Calculated properties

According to LDA, Ir₆Rh₆TiAl₃ (Fmm2, No. 42) (remark: doubtful: it includes the strain energy of another functional's geometry) has an E_form of -0.5 eV per atom.

At the PBEsol level, Ti₆CuTe₂ (P6̄2m, No. 189) shows an E_form of -0.4 eV per atom.

At the rVV10 level, a two-dimensional crystal of La₂SeF₂Cl₂ (R3̄m, No. 166) (1 layer) shows an E_form of -3.1 eV per atom.

According to r2SCAN, Au₂CuAgGe₈P₈ (P2, No. 3) has an E_form of 0.2 eV per atom.